Calculated properties

When the (110) surface of TiSnS2Se2 (Imm2) (10.2 Å film) is calculated with DFT (r2SCAN), the specific surface energy is 0.25 J/m^2. When the (100) surface of Ba2InO3Cl (P4/nmm) (8.4 Å film) is calculated with DFT (r2SCAN), the specific surface energy is 0.75 J/m^2. We ran DFT (PBEsol) on the Pb2SnSSe2 (100) surface (No. 44) (slab thickness = 6.3 Å) and found that its specific surface energy is 0.55 J/m^2. We ran EAM (force field) on the FeCoPt (11-20) surface (No. 187) (slab thickness = 4.1 Å) and found that its specific surface energy is 2.32 J/m^2. When the Mg4In3 (0001) surface (No. 176) (slab thickness = 10.6 Å) is calculated with HISS (remark: doubtful: it includes the strain energy of another functional's geometry), the specific surface energy is 0.40 J/m^2. When the (110) surface of ZrRuCoGa (F-43m) (4.3 Å film) is calculated with DFT (PBEsol), the specific surface energy is 2.00 J/m^2. We ran DFT (PBEsol) on the Ag4Al3 (101) surface (No. 139) (slab thickness = 8.5 Å) and found that its specific surface energy is 1.13 J/m^2. We ran DFT (PBEsol) on the LaZnPO (100) surface (No. 129) (slab thickness = 8.0 Å) and found that its specific surface energy is 0.97 J/m^2.